As measured, Al0.25Ga0.75N (alloy) has an optical gap of 4.2 eV (film, nanostructure, 10 K, approximate absorption edge, waveguide layer in GaN quantum dot heterostructure, photoluminescence excitation). DD-r2SCANH predicts that the gallium aluminum nitride Ga3AlN4 [I-42m] has a calculated widest DOS gap near the Fermi level EF of 4.122 eV and a calculated gap between the highest occupied and lowest unoccupied levels of 4.122 eV.
revPBE0 gives a neutral Vac_S center in Ag2STe [Pc] (calculated in a cell of 32 atoms) a calculated widest DOS gap near the Fermi level EF of 1.797 eV and a calculated gap between the highest occupied and lowest unoccupied levels of 1.797 eV.